Computed values

r2SCAN meta-GGA gives an O atom (neighbours Ga at 1.98 Å (which has 4 O), Zn at 2.11 Å (4 O), In at 2.12 Å (5 O), Ga at 2.22 Å (5 O); 2.39 Å from the defect) at an O vacancy (charge 0; the missing O was bonded to 3 In and 1 Ga; nearest metals In at 1.5 Å, Ga at 1.8 Å, In at 2.3 Å, In at 2.4 Å and Zn at 3.0 Å) in amorphous In-Ga-Zn oxide (In:Ga:Zn = 3:1:2) (remark: such values missed their lab check; a learned potential made the glass; it may ionize in a larger cell) a ¹⁷O QCC (C_Q) of 3.51 MHz and a quadrupole asymmetry parameter η of 0.51.
r²SCAN with semicore states predicts that an O atom (bonded to 3 Ga at 1.80 to 2.08 Å) in amorphous mixed oxide of indium, gallium and zinc in the atomic proportions 1:4:1 (defect-free, quenched sample 7) (remark: such values missed their lab check; a learned potential made the glass) has a ¹⁷O QCC (C_Q) of 4.50 MHz.
LAK on r²SCAN geometries gives an O atom (bonded to 1 Ga and 3 Zn; 3.36 Å from the defect) at an O vacancy (charge +2; the missing O was bonded to 4 Zn; nearest metals Zn at 2.4 Å, Zn at 2.8 Å, Zn at 3.0 Å, Zn at 3.1 Å and Ga at 3.6 Å) in amorphous In-Ga-Zn oxide (In:Ga:Zn = 1:3:6) (remark: such values missed their lab check; a learned potential made the glass; includes a lasting rearrangement of the glass) a ¹⁷O QCC (C_Q) of 2.84 MHz.
LAK on r²SCAN geometries gives an O atom (bonded to 2 Ga and 1 Zn; 3.19 Å from the defect) at interstitial H (charge +1; as a hydroxyl; nearest metals Zn at 2.4 Å, Ga at 2.4 Å, Zn at 2.4 Å, Ga at 2.6 Å and Zn at 3.0 Å) in amorphous Ga-Zn oxide (Ga:Zn = 1:1) (remark: such values missed their lab check; a learned potential made the glass) a ¹⁷O QCC (C_Q) of 4.34 MHz.
r2SCAN meta-GGA gives an O atom (bonded to 1 Ga and 3 Zn; 3.23 Å from the defect) at an O vacancy (charge 0; the missing O was bonded to 2 Ga and 1 Zn; nearest metals Zn at 1.5 Å, Ga at 1.9 Å, Ga at 2.4 Å, Zn at 3.2 Å and Zn at 3.4 Å) in amorphous GaZnO_x (Ga/Zn = 1/2) (remark: such values missed their lab check; a learned potential made the glass) a ¹⁷O QCC (C_Q) of -2.03 MHz and a quadrupole asymmetry parameter η of 0.51.
r²SCAN with semicore states gives an O atom (bonded to 1 In and 2 Ga at 1.87 to 2.23 Å) in amorphous InGaO_x (In/Ga = 1/2) (defect-free, quenched sample 7) (remark: such values missed their lab check; a learned potential made the glass) a ¹⁷O QCC (C_Q) of 5.48 MHz.
LAK on r²SCAN geometries gives an O atom (bonded to 3 In and 1 Ga; 3.69 Å from the defect) at an O vacancy holding one H (charge -1; as H on metal; the missing O was bonded to 1 In and 2 Ga; nearest metals Ga at 1.7 Å, Ga at 1.8 Å, In at 2.4 Å, Zn at 2.8 Å and Zn at 3.2 Å) in InGaZnO₄ in the amorphous state (remark: such values missed their lab check; a learned potential made the glass; metals trap two of the electrons, and in HSE06 such forms are almost never as stable as charge +1) a ¹⁷O QCC (C_Q) of 3.49 MHz.
LAK on r²SCAN geometries gives an O atom (bonded to 3 In and 1 Ga; to 2 In and 1 Ga without the defect; 2.56 Å from the defect) at an O vacancy holding two H (charge +2; as one H on metal and a hydroxyl; the missing O was bonded to 3 In and 1 Ga; nearest metals Ga at 2.0 Å, In at 2.1 Å, In at 2.2 Å, In at 2.4 Å and In at 3.6 Å) in amorphous InGaO_x (In/Ga = 3/1) (remark: such values missed their lab check; a learned potential made the glass) a ¹⁷O QCC (C_Q) of 2.80 MHz.
r2SCAN meta-GGA predicts that an O atom (bonded to 4 Ga; to 3 Ga without the defect; 3.72 Å from the defect) at an O vacancy (charge +2; the missing O was bonded to 3 Ga; nearest metals Ga at 2.3 Å, Ga at 2.3 Å, Ga at 2.9 Å, Ga at 3.0 Å and Zn at 3.3 Å) in amorphous GaZnO_x (Ga/Zn = 5/1) (remark: such values missed their lab check; a learned potential made the glass; includes a lasting rearrangement of the glass) has a ¹⁷O QCC (C_Q) of -2.84 MHz and a quadrupole asymmetry parameter η of 0.54.
LAK on r²SCAN geometries gives an O atom (bonded to 3 In at 2.03 to 2.16 Å) in amorphous In2O3 (defect-free, quenched sample 5) (remark: such values missed their lab check; a learned potential made the glass) a ¹⁷O QCC (C_Q) of 4.15 MHz.
HSE06 on r²SCAN geometries gives an O atom (bonded to 4 Zn; 3.45 Å from the defect) at an O vacancy (charge +2; the missing O was bonded to 4 Zn; nearest metals Zn at 1.7 Å, Zn at 2.4 Å, Zn at 2.7 Å, Zn at 2.9 Å and In at 3.1 Å) in amorphous InZnO_x (In/Zn = 1/5) (remark: such values missed their lab check; a learned potential made the glass; includes a lasting rearrangement of the glass) a ¹⁷O QCC (C_Q) of 1.76 MHz.
HSE06 on r²SCAN geometries gives an O atom (bonded to 1 Ga and 3 Zn; 2.59 Å from the defect) at an O vacancy holding one H (charge -1; as H on metal; the missing O was bonded to 1 In and 2 Zn; nearest metals Zn at 1.2 Å, In at 1.8 Å, Zn at 2.0 Å, Zn at 3.2 Å and Zn at 3.3 Å) in amorphous mixed oxide of indium, gallium and zinc in the atomic proportions 2:1:3 (remark: such values missed their lab check; a learned potential made the glass; it may ionize in a larger cell; metals trap two of the electrons, and in HSE06 such forms are almost never as stable as charge +1) a ¹⁷O QCC (C_Q) of -2.39 MHz.
r2SCAN meta-GGA gives an O atom (bonded to 2 In and 1 Ga; to 3 In and 1 Ga without the defect; 3.31 Å from the defect) at interstitial H (charge +1; as a hydroxyl; nearest metals Ga at 2.5 Å, In at 2.6 Å, In at 2.9 Å, Ga at 3.1 Å and Ga at 3.2 Å) in amorphous InGaO_x (In/Ga = 1/1) (remark: such values missed their lab check; a learned potential made the glass; the sign means little, as η is near 1) a ¹⁷O QCC (C_Q) of -4.11 MHz and a quadrupole asymmetry parameter η of 0.92.
HSE06 on r²SCAN geometries predicts that an O atom (bonded to 2 Ga and 1 Zn; 3.49 Å from the defect) at an O vacancy (charge +2; the missing O was bonded to 2 Ga and 1 Zn; nearest metals Ga at 2.1 Å, Zn at 2.6 Å, Zn at 3.0 Å, Ga at 3.3 Å and Zn at 3.4 Å) in amorphous GaZnO_x (Ga/Zn = 1/5) (remark: such values missed their lab check; a learned potential made the glass) has a ¹⁷O QCC (C_Q) of 5.56 MHz.
r²SCAN with semicore states predicts that an O atom (bonded to 2 In and 1 Ga at 1.87 to 2.14 Å) (the lower in coupling of 2 such) in amorphous InGaO_x (In/Ga = 2/1) (defect-free, quenched sample 8) (remark: such values missed their lab check; a learned potential made the glass) has a ¹⁷O QCC (C_Q) of 3.37 MHz.
LAK on r²SCAN geometries gives an O atom (bonded to 3 Ga at 1.80 to 1.96 Å) in amorphous Ga2O3 (defect-free, quenched sample 6) (remark: such values missed their lab check; a learned potential made the glass) a ¹⁷O QCC (C_Q) of 4.38 MHz.
r2SCAN meta-GGA predicts that an O atom (bonded to 1 In, 1 Ga and 2 Zn; 3.49 Å from the defect) at interstitial H (charge -1; as H on metal; nearest metals Zn at 1.8 Å, In at 2.0 Å, Zn at 2.0 Å, Ga at 3.1 Å and Zn at 3.6 Å) in amorphous mixed oxide of indium, gallium and zinc in the atomic proportions 1:3:2 (remark: such values missed their lab check; a learned potential made the glass; usually not the lowest form at this charge; includes a lasting rearrangement of the glass) has a ¹⁷O QCC (C_Q) of 3.32 MHz and a quadrupole asymmetry parameter η of 0.58.
r2SCAN meta-GGA predicts that an O atom (bonded to 2 Ga; 2.56 Å from the defect) at an O vacancy holding one H (charge +1; as H on metal; the missing O was bonded to 3 Ga; nearest metals Ga at 1.5 Å, Ga at 1.9 Å, Ga at 3.4 Å, Ga at 3.6 Å and Ga at 3.6 Å) in amorphous InGaO_x (In/Ga = 1/5) (remark: such values missed their lab check; a learned potential made the glass; includes a lasting rearrangement of the glass) has a ¹⁷O QCC (C_Q) of -7.45 MHz and a quadrupole asymmetry parameter η of 0.04.
LAK on r²SCAN geometries gives an O atom (bonded to 3 In; 3.67 Å from the defect) at interstitial H (charge -1; as a hydroxyl; nearest metals In at 2.4 Å, In at 2.5 Å, In at 2.7 Å, In at 2.9 Å and Ga at 3.2 Å) in amorphous mixed oxide of indium, gallium and zinc in the atomic proportions 10:1:1 (remark: such values missed their lab check; a learned potential made the glass; it may ionize in a larger cell; metals trap two of the electrons, and in HSE06 such forms are almost never as stable as charge +1; includes a lasting rearrangement of the glass) a ¹⁷O QCC (C_Q) of 3.70 MHz.
r²SCAN with semicore states gives an O atom (bonded to 3 In at 2.09 to 2.16 Å) in amorphous mixed oxide of indium, gallium and zinc in the atomic proportions 3:2:1 (defect-free, quenched sample 4) (remark: such values missed their lab check; a learned potential made the glass) a ¹⁷O QCC (C_Q) of 3.09 MHz.
r²SCAN with semicore states gives an O atom (bonded to 4 In at 2.15 to 2.28 Å) in amorphous In-Zn oxide (In:Zn = 2:1) (defect-free, quenched sample 7) (remark: such values missed their lab check; a learned potential made the glass) a ¹⁷O QCC (C_Q) of 2.26 MHz.
HSE06 on r²SCAN geometries gives an O atom (bonded to 3 In and 1 Zn; 2.90 Å from the defect) at an O vacancy (charge +2; the missing O was bonded to 2 In and 2 Zn; nearest metals Zn at 2.1 Å, In at 2.3 Å, Zn at 2.5 Å, In at 3.0 Å and In at 3.6 Å) in amorphous In-Zn oxide (In:Zn = 1:1) (remark: such values missed their lab check; a learned potential made the glass; includes a lasting rearrangement of the glass) a ¹⁷O QCC (C_Q) of 2.09 MHz.
r2SCAN meta-GGA predicts that an O atom (neighbours Zn at 1.98 Å (which has 5 O), In at 2.14 Å (6 O), In at 2.22 Å (4 O), In at 2.35 Å (6 O); 3.53 Å from the defect) at an O vacancy (charge 0; the missing O was bonded to 1 In, 1 Ga and 1 Zn; nearest metals In at 1.8 Å, Ga at 2.0 Å, Zn at 2.2 Å, In at 3.3 Å and In at 3.5 Å) in amorphous mixed oxide of indium, gallium and zinc in the atomic proportions 2:3:1 (remark: such values missed their lab check; a learned potential made the glass; includes a lasting rearrangement of the glass) has a ¹⁷O QCC (C_Q) of -1.90 MHz and a quadrupole asymmetry parameter η of 0.21.
r²SCAN with semicore states gives an O atom (bonded to 1 In and 3 Zn at 1.97 to 2.22 Å) in amorphous In-Zn oxide (In:Zn = 1:3) (defect-free, quenched sample 5) (remark: such values missed their lab check; a learned potential made the glass) a ¹⁷O QCC (C_Q) of -2.08 MHz.
LAK on r²SCAN geometries predicts that an O atom (bonded to 2 Ga and 1 Zn; 3.21 Å from the defect) at an O vacancy (charge 0; the missing O was bonded to 2 Ga and 1 Zn; nearest metals Ga at 1.4 Å, Ga at 1.7 Å, Zn at 2.3 Å, Ga at 3.1 Å and Ga at 3.1 Å) in amorphous GaZnO_x (Ga/Zn = 2/1) (remark: such values missed their lab check; a learned potential made the glass) has a ¹⁷O QCC (C_Q) of 4.61 MHz.
r²SCAN with semicore states gives an O atom (bonded to 1 In and 3 Zn at 1.94 to 2.36 Å) in amorphous InZnO_x (In/Zn = 1/2) (defect-free, quenched sample 5) (remark: such values missed their lab check; a learned potential made the glass) a ¹⁷O QCC (C_Q) of 1.67 MHz.
r2SCAN meta-GGA predicts that an O atom (bonded to 2 In and 1 Ga; 2.86 Å from the defect) at an O vacancy (charge +2; the missing O was bonded to 3 In and 1 Zn; nearest metals Zn at 2.1 Å, In at 2.3 Å, In at 2.4 Å, In at 2.6 Å and Ga at 3.8 Å) in amorphous In-Ga-Zn oxide (In:Ga:Zn = 3:1:1) (remark: such values missed their lab check; a learned potential made the glass) has a ¹⁷O QCC (C_Q) of 6.43 MHz and a quadrupole asymmetry parameter η of 0.46.
LAK on r²SCAN geometries gives an O atom (bonded to 4 In at 2.13 to 2.40 Å) in amorphous mixed oxide of indium, gallium and zinc in the atomic proportions 4:1:1 (defect-free, quenched sample 6) (remark: such values missed their lab check; a learned potential made the glass) a ¹⁷O QCC (C_Q) of -1.60 MHz.
r2SCAN meta-GGA predicts that an O atom (bonded to 2 In and 2 Zn; 3.10 Å from the defect) at an O vacancy holding one H (charge +1; as H on metal; the missing O was bonded to 2 In and 2 Zn; nearest metals Zn at 2.0 Å, In at 2.1 Å, In at 2.1 Å, Ga at 3.7 Å and Ga at 3.7 Å) in amorphous mixed oxide of indium, gallium and zinc in the atomic proportions 5:1:6 (remark: such values missed their lab check; a learned potential made the glass; includes a lasting rearrangement of the glass) has a ¹⁷O QCC (C_Q) of 2.14 MHz and a quadrupole asymmetry parameter η of 0.21.
LAK on r²SCAN geometries predicts that an O atom (bonded to 1 In, 1 Ga and 1 Zn; to 2 In, 1 Ga and 1 Zn without the defect; 3.07 Å from the defect) at interstitial H (charge +1; as a hydroxyl; nearest metals Zn at 2.5 Å, In at 2.6 Å, Zn at 2.7 Å, Ga at 2.9 Å and Zn at 2.9 Å) in amorphous mixed oxide of indium, gallium and zinc in the atomic proportions 2:1:1 (remark: such values missed their lab check; a learned potential made the glass; includes a lasting rearrangement of the glass) has a ¹⁷O QCC (C_Q) of 3.92 MHz.